DFT results

ZrZnAl₂ in P4/mmm; DFT-PBEsol; electrical resistivity at 300 K: 6.4 μΩ cm
rock-salt NbC in Fm-3m, +2% biaxial strain in the (110) plane, other dimensions held; DFT-PBEsol; electrical resistivity at 300 K: 23.5 μΩ cm [lab value: unstrained NbC (Fm-3m): resistivity 51.1 μΩ cm (298 K)]
Pd₅Au₂Cu in I4/mmm; DFT-r2SCAN; electrical resistivity at 300 K: 5.6 μΩ cm
Sc₄As₃Se in Cmmm; DFT-r2SCAN; electrical resistivity at 300 K: 16.6 μΩ cm
Y₃AgAl₃Si₂ in P6̄2m; DFT-PBEsol; electrical resistivity at 300 K: 54.5 μΩ cm
Nb₆MoRh in Cmmm; DFT-r2SCAN; electrical resistivity at 300 K: 11.8 μΩ cm
AgPd in P4/nmm, 2/2 SL; DFT-PBEsol; electrical resistivity at 300 K: 4.0 μΩ cm
Cu₃Ni in P6₃/mmc, lattice parameters set to Cu₃Al values; DFT-r2SCAN; electrical resistivity at 300 K: 4.8 μΩ cm [lab value: unstrained Cu0.75Ni0.25 (alloy, Fm-3m): resistivity 30.6 μΩ cm (polycrystal, 293 K, annealed, nominal composition)]
LuTiAl6 in P4/mmm; DFT-r2SCAN; electrical resistivity at 300 K: 11.5 μΩ cm
HfZr2Al in P4/mmm; DFT-PBEsol; electrical resistivity at 300 K: 31.7 μΩ cm
Ta₃MoSiP₃ in Amm2; DFT-PBEsol; electrical resistivity at 300 K: 26.3 μΩ cm
Hf2Zr3TiN6 in P-62m; DFT-PBEsol; electrical resistivity at 300 K: 18.0 μΩ cm
LuRu₂Ga₂B in P4/mmm; DFT-PBEsol; electrical resistivity at 300 K: 30.7 μΩ cm
Mo2BP in P63/mmc; DFT-PBEsol; electrical resistivity at 300 K: 39.9 μΩ cm
Ti₄GaGe in P4/mmm, lattice parameters set to V₄GaGe values; DFT-PBEsol; electrical resistivity at 300 K: 38.8 μΩ cm
NbZn in P2₁/m; DFT-PBEsol; electrical resistivity at 300 K: 30.0 μΩ cm